Calculated properties

Within HSE06, rhombohedral Al₃GaBAs₅ in R3m, #160 (+1.5% biaxial strain in (0001), no Poisson relaxation) is found to have a theoretical band gap of 0.85 eV.
Within PBEsol, monoclinic InAlGaB₂N₅ in Cm, #8 is found to have a volume of 9.4 Å³/atom.